Calculated properties

Calculations on Hf2Au3Cu (P4mm) with r2SCAN yield a density of states within about 0.2 eV of the Fermi energy of 0.483 states/eV per atom, a direction-averaged Drude plasma frequency of 2.527 eV, a Drude plasma frequency for light polarized in the basal plane of 2.706 eV, a Drude plasma energy ħω_p along the c axis of 2.123 eV, a (ρλ)_avg over directions of 27.67 10⁻¹⁶ Ω m² and a product of resistivity and electron mean free path in the ab plane of 23.52 10⁻¹⁶ Ω m².

With rev-vdW-DF2, we obtain for the hafnium phosphide HfP2 (P6/mmm, #191) a density of states within about 0.2 eV of the Fermi energy of 0.642 states/eV per atom and a ⟨vF⟩ of 7.267 10⁵ m/s.

Calculations on the palladium silver boride Pd6Ag2B (Fm-3m, #225) with r2SCAN (remark: doubtful) yield a density of states within about 0.2 eV of the Fermi energy of 0.299 states/eV per atom.

Calculations on Ca2AgCuAs2 (P-6m2) (on the lattice of Sr2AgCuAs2) with AM05 yield a density of states within about 0.2 eV of the Fermi energy of 0.146 states/eV per atom.

Calculations on KRuO3 (P4/mmm) with r2SCAN yield a density of states within about 0.2 eV of the Fermi energy of 0.740 states/eV per atom, a direction-averaged Drude plasma frequency of 5.066 eV, a Drude plasma frequency for light polarized in the basal plane of 5.105 eV, a Drude plasma energy ħω_p along the c axis of 4.988 eV, a (ρλ)_avg over directions of 7.983 10⁻¹⁶ Ω m² and a product of resistivity and electron mean free path in the ab plane of 7.911 10⁻¹⁶ Ω m².

With r²SCAN-L, we obtain for Au7Sn (Fm-3m) a density of states within about 0.2 eV of the Fermi energy of 0.290 states/eV per atom.

With PBEsol, we obtain for Mo3Cu2Al intermetallic (P4/mmm, #123) a density of states within about 0.2 eV of the Fermi energy of 0.578 states/eV per atom, a G_Hill of 58.42 GPa, a Young's modulus (Voigt–Reuss–Hill average) of 160.5 GPa, an elastic stiffness constant C11 of 347.7 GPa, an elastic stiffness constant C12 of 128.8 GPa and an elastic stiffness constant C13 of 170.7 GPa.

With rVV10, we obtain for Ti2SiN (R-3m, #166) a density of states within about 0.2 eV of the Fermi energy of 0.709 states/eV per atom and a ⟨vF⟩ of 3.860 10⁵ m/s.

Calculations on η-Ti3N2 (R-3m) (at 4.5 GPa) with HSE06 yield a density of states within about 0.2 eV of the Fermi energy of 0.250 states/eV per atom.

Calculations on Ga2SbS4 (I4/m) with HSE06 (remark: doubtful: a missing or small moment may come from starting with too little spin, or none) yield a density of states within about 0.2 eV of the Fermi energy of 0.659 states/eV per atom.

With LDA, we obtain for Sn2MoS2Se4 (P-3m1, #164) a density of states within about 0.2 eV of the Fermi energy of 0.557 states/eV per atom, a spin polarisation near the Fermi level of -7.06 % and a largest on-site spin moment of 0.288 μ_B.

With r²SCAN+rVV10, we obtain for body-centered cubic V (uniaxially strained by -1.5% along [111]) (remark: doubtful: the average over energy may be far from the value at the Fermi level itself, and can even change the other way) a density of states within about 0.2 eV of the Fermi energy of 1.666 states/eV per atom.

Calculations on TaNiTi2 intermetallic (P4/mmm, #123) with mBEEF yield a density of states within about 0.2 eV of the Fermi energy of 0.791 states/eV per atom and a ⟨vF⟩ of 2.573 10⁵ m/s.

Calculations on YZrAl intermetallic (P4/nmm, #129) with HSE06 yield a density of states within about 0.2 eV of the Fermi energy of 0.728 states/eV per atom.

With mTASK, we obtain for the sodium platinum telluride Na2Pt3Te4 (Fmmm, #69) a density of states within about 0.2 eV of the Fermi energy of 0.123 states/eV per atom.

Calculations on Ti2HfBi intermetallic (P4/mmm, #123) with MS-B86bl yield a density of states within about 0.2 eV of the Fermi energy of 1.115 states/eV per atom and a ⟨vF⟩ of 2.455 10⁵ m/s.

Calculations on Hf2TaMo3 intermetallic (P4mm, #99) with LDA yield a density of states within about 0.2 eV of the Fermi energy of 0.977 states/eV per atom.

With r²SCAN+SOC, we obtain for ZnZr2Sn intermetallic (I4/mmm, #139) a density of states within about 0.2 eV of the Fermi energy of 0.578 states/eV per atom and a ⟨vF⟩ of 4.785 10⁵ m/s.

Calculations on the calcium scandium selenide Ca2ScSe3 (Immm, #71) with LDA yield a density of states within about 0.2 eV of the Fermi energy of 0.412 states/eV per atom.

With r2SCAN, we obtain for Lu4SnC2Sb (P-6m2, #187) a density of states within about 0.2 eV of the Fermi energy of 0.272 states/eV per atom.

Calculations on Cu2Ag intermetallic (P4/nmm, #129) with PBEsol+SOC yield a density of states within about 0.2 eV of the Fermi energy of 0.308 states/eV per atom.

Calculations on Ti2S2SeTe (P3m1) with rVV10 yield a density of states within about 0.2 eV of the Fermi energy of 0.369 states/eV per atom.

Calculations on TaMoPt2 intermetallic (Pmmm, #47) with LDA yield a density of states within about 0.2 eV of the Fermi energy of 0.784 states/eV per atom and a ⟨vF⟩ of 3.745 10⁵ m/s.

Calculations on Si7C (P-4m2, #115) (biaxially strained by +1% in the (001) plane) with SCAN (remark: doubtful: the average over energy may be far from the value at the Fermi level itself, and can even change the other way) yield a density of states within about 0.2 eV of the Fermi energy of 0.024 states/eV per atom.